DFT results

crystal; space group; method; remark; formation enthalpy [eV atom⁻¹]
Cd2AsCl; P3m1; MACE-MPA-0+D3(BJ) (machine-learned potential); doubtful: it relaxed to a cell whose proportions differ from the given one's by over 8%; -0.35